Simulation summary

[RPBE ΔSCF on r²SCAN+rVV10 geometries] pristine Mo(110), O atom (in ClMoO; bonded to Mo, and to 3 Mo of the surface) of reacted MoOCl4 (split into ClMoO (on Mo) and 3 × Cl (on Mo)), coverage 0.89 × 10¹⁴ cm⁻² (remark: not checked against measurements; other products may be lower): O 1s binding energy shift relative to O bonded to Mo in gas-phase MoOCl4 (work function of the adsorbate-free surface added) = -3.61 eV
[PBEsol on HSE06 geometries] monoclinic HfO2 [P21/c], Ru interstitial, defect charge -1, electron spin 1/2, point symmetry ~C1 (remark: this charge is never the stable one): sum of Hf atomic spin populations = 0.03 electrons, sum of O atomic spin populations = 0.22 electrons, sum of Ru atomic spin populations = 0.75 electrons
[TASK on r²SCAN+rVV10 geometries] shorted capacitor of monoclinic (P21/c) Hf0.5Zr0.5O2 (001) between Si-ended CoSi2(001) electrodes, 8 cation planes thick, ordered alloy, clamped to the polar phase's lattice, twofold axis a along the polar phase's long axis, fluorite-type CoSi2 strained to fit the film, abrupt single-domain model (remark: the same calculation in HSE06 missed its lab check; the electrode is strained by up to 5.1%): electron barrier height averaged over both interfaces = 1.13 eV, mean Schottky barrier for holes at the two interfaces = 4.02 eV
[DD-PBE0 on HSE06 geometries] anatase (TiO2), Cu on the Ti site, charge 0, spin 3/2, about C2v symmetry, nucleus: O with 3 Ti at 1.92 to 2.00 Å, 3.83 Å from the atom with the most spin, mean of 4 alike (remark: a lower, rearranged state exists): isotropic hyperfine parameter a for ¹⁷O = -2.54 MHz, ¹⁷O dipolar hyperfine coupling T (A∥ = a_iso + 2T) = -2.45 MHz, nuclear quadrupole coupling constant of ¹⁷O = -1.16 MHz, net unpaired spin inside the atomic Voronoi polyhedron = 0.042 electrons
[DD-RSH-CAM] alpha-Si3N4 [P31c], Zn on Si's site, on the 6c site with 4 N neighbours at a mean 1.73 Å: ZPL (e⁻ capture at q = -1) = 4.98 eV, lattice reorganization energy λ (e⁻ capture, initial q = -1) = 0.94 eV, ⟨ħω⟩ (e⁻ capture, initial q = -1) = 93 meV, lower bound on the Huang–Rhys factor S for electron capture in charge state -1 = 10.2, classical electron capture barrier ΔE_b (initial charge -1) = 4.32 eV, free-to-bound emission peak (radiative electron capture, initial q = -1) = 4.04 eV
[transition-state theory on ωB97M(2)//PBE0-D3(BJ)] gas-phase reaction SiH3(NHMe) → SiH4 + HN=CH2 (remark: not checked against measurements): log10 of the high-pressure-limit rate constant in s⁻¹ at 200 °C = -25.9, log10 of the high-pressure-limit rate constant in s⁻¹ at 300 °C = -19.1, log10 of the high-pressure-limit rate constant in s⁻¹ at 400 °C = -14.4
[HSE06] near-interfacial V_O in an amorphous Al2O3/SiO2 bilayer, both layers amorphous, at a depth of 5.9 Å in amorphous SiO2 from interface 1, 2-fold coordinated by Si (remark: one site in one model; one charge is only metastable; not converged with the cell's size; this method missed its lab check): thermodynamic charge-state transition energy (-1/-2) measured from the valence band top of amorphous SiO2 = 6.60 eV, separation between the amorphous SiO2 conduction-band edge and the -1/-2 trap level, E_C − E_t = 0.88 eV
[r²SCAN] amorphous In-Zn oxide (In:Zn = 5:1), In atom (bonded to 6 O; 3.01 Å from the defect) at an O vacancy holding two H (charge +2; as one H on metal and a hydroxyl; the missing O was bonded to 4 In and 1 Zn; nearest metals Zn at 2.0 Å, In at 2.3 Å, In at 2.6 Å, In at 2.7 Å and In at 2.8 Å) (remark: not checked against measurements; a learned potential made the glass; without the cell's charged background, about 0.2 eV higher per unit of positive charge; with the core hole its sign may differ): initial-state In 1s core-level binding energy shift relative to the In average in the defect-free film = 0.33 eV, initial-state In 1s core-level binding energy shift relative to the same atom in the defect-free structure = 0.20 eV
[ωB97M-V//ωB97X-D3(BJ)] the gas-phase dissociative electron attachment e⁻ + AcOEt → CH3C(O)OCH2⁻ + CH3, parent molecule: ethyl acetate (remark: not checked against measurements): thermochemical threshold at 0 K = 3.25 eV
[HSE06 on r²SCAN geometries] a-InGaZnO4 obtained at a quenching rate of 270 K ps⁻¹, O atom (bonded to 2 In and 1 Ga; to 2 In, 1 Ga and 1 Zn without the defect; 3.22 Å from the defect) at an O vacancy holding one H (charge +1; as H on metal; the missing O was bonded to 1 In and 3 Zn; nearest metals Zn at 1.9 Å, Zn at 2.3 Å, In at 2.6 Å, Zn at 2.9 Å and Ga at 3.2 Å) (remark: such values missed their lab check; a learned potential made the glass; includes a lasting rearrangement of the glass): ¹⁷O quadrupolar coupling constant C_Q = 2.65 MHz
[RPA@PBEsol//r²SCAN+rVV10] pyridine adsorbed on Ru(0001), with a full layer of H in fcc hollows, coverage 0.99 per nm², intact (remark: not checked against measurements): adsorption energy E_ads (negative = exothermic) = -0.41 eV
[r²SCAN] amorphous In-Ga-Zn oxide (In:Ga:Zn = 3:1:2), In atom (neighbours O at 2.05, 2.08, 2.20 and 2.29 Å; nearest metal In at 3.23 Å; 1.92 Å from the defect) with the most spin in its sphere at an O vacancy (charge +1; the missing O was bonded to 2 In and 1 Ga; nearest metals In at 1.9 Å, In at 2.1 Å, Ga at 2.3 Å, In at 3.3 Å and In at 3.7 Å) (remark: not checked against measurements; a learned potential made the glass; it may ionize in a larger cell; this method's Ga and In couplings were 30 to 70% too small in two measured radicals; the isotropic part lacks core polarization; this form is never the stable one in HSE06): isotropic hyperfine constant A_iso of ¹¹⁵In = 1593 MHz, ¹¹⁵In A-tensor principal value (smallest by absolute value) = 1528 MHz, ¹¹⁵In HFCC (intermediate-magnitude principal component) = 1535 MHz, largest-magnitude eigenvalue of the In-115 hyperfine matrix = 1715 MHz
[r²SCAN+rVV10] non-crystalline SiO2 of normal mass density from a bond-switching simulation, one He atom, lowest-energy solute site in one amorphous cell, centred 2.93 Å from the nearest atom of the solute-free host, minimum solute–host separation r(He–O) = 2.94 Å (remark: not checked against measurements; the glass is a bond-switching model): solution energy (relative to the free gas, negative if bound) = -0.04 eV, zero-point energy correction to the solution energy = 0.02 eV
[HSE06 ΔSCF on r²SCAN geometries] diamond cubic Si [Fd-3m], Ga on Si's site next to interstitial Cu, charge 0, atom: Cu with 1 Ga at 2.39 Å and 9 Si at 2.47 to 2.81 Å, part of the defect (remark: such values missed their lab check, which had only other elements; one k-point can split like atoms by about 0.3 eV): Cu 2p core-level shift with respect to the copper interstitial in the +1 charge state = -0.60 eV
[HSE06] 4H-SiC [P63mc], N interstitial, total magnetization (μB): 0 for q = +1, 1 for q = 0 (remark: such values missed their lab check): emission bandwidth at 0 K for electron capture by a center of charge +1 = 0.47 eV
[PBE0-D3(BJ)] gaseous AsH2Cl: dipole moment μ = 1.95 D, HOMO level = -7.90 eV, calculated HOMO-LUMO energy gap = 6.37 eV, zero-point correction = 43.5 kJ mol⁻¹, S°_298 = 269 J/(mol K), harmonic vibrational frequency of the most intense IR band = 2190 1/cm
[r²SCAN] amorphous In-Ga-Zn oxide (In:Ga:Zn = 10:1:1), Ga atom (bonded to 5 O at 1.89 to 1.99 Å), defect-free, quenched sample 2 (remark: such values missed their lab check; a learned potential made the glass): gallium-71 quadrupolar coupling C_Q = 7.2 MHz, quadrupolar asymmetry parameter η_Q = 0.35
[dielectric-dependent range-separated hybrid r²SCAN] adatom of Au on the Se face of free-standing Janus 2H-MoSSe monolayer (remark: such values missed their lab check): (+1/0) thermodynamic transition level above the valence band edge = 0.51 eV, (+1/0) thermodynamic transition level below the conduction band edge = 2.08 eV, (+1/0) charge transition level relative to the vacuum level = -5.82 eV, (0/-1) thermodynamic transition level above the valence band edge = 1.93 eV, (0/-1) thermodynamic transition level below the conduction band edge = 0.67 eV, (0/-1) charge transition level relative to the vacuum level = -4.41 eV
[PBEsol on r²SCAN+rVV10 geometries] short-circuited NiAl(001)/AlN(0001)/NiAl(001) capacitor with a wurtzite film and Ni-terminated electrodes, ferroelectric: 8 cation layers, single domain, electrodes: CsCl-type NiAl strained to the ferroelectric, interfaces: abrupt (remark: the same calculation in HSE06 missed its lab check; the electrode is strained by up to 6.0%): electron Schottky barrier height with polarization pointing away from the interface = 2.88 eV, conduction-band offset from the electrode Fermi level (P toward the interface) = 2.32 eV, Φ_p (P pointing away from the interface) = 1.32 eV, hole Schottky barrier height with polarization pointing toward the interface = 1.88 eV
[r²SCAN+rVV10] NMe3 adsorbed on TiN(111), with a full layer of NH in the places of the next N, intact molecule, surface coverage 1.08 nm^-2 (remark: an idealized termination): E_def,surf = 0.01 eV, energy cost of distorting the adsorbate from its free geometry to its adsorbed geometry = 0.00 eV, adsorbate-slab interaction energy, excluding deformation energies = -0.45 eV, non-local dispersion part of the adsorption energy = -0.28 eV
[rev-vdW-DF2//r²SCAN+rVV10] W(110) with its terrace covered by 3.5 Cl per nm², etch step *WO + *Cl → WOCl(g) (the W is an adatom, and takes Cl from the terrace), periodic surface cell, 1.13 nm² in area (remark: not checked against measurements): forward activation energy = 0.50 eV, activation energy of the reverse reaction, measured from the adsorbed products = 1.19 eV
[r²SCAN] alpha-TeO2 [P41212], interstitial Al: QTAIM charge of the Al atom with the defect in the +3 charge state = 2.57 e, QTAIM charge of the Al atom with the defect in the +1 charge state = 2.57 e
[HSE06] diamond (C), B interstitial, most stable configuration of each charge state (remark: a doubtful state): minimum principal component of the elastic dipole tensor for q = 0 (positive = expansive) = 13.9 eV, intermediate eigenvalue of the elastic dipole tensor in charge state 0 (positive for lattice expansion) = 21.7 eV, P_1 in the 0 charge state (elastic dipole principal values ordered P_1 ≥ P_2 ≥ P_3, positive for dilatation of the crystal) = 63.6 eV
[HSE06] HfZrO4 [Cmmm], interstitial Ta: minimum Ta–O interatomic distance in charge state -2 = 2.18 Å, minimum Ta–O interatomic distance in charge state -3 = 2.17 Å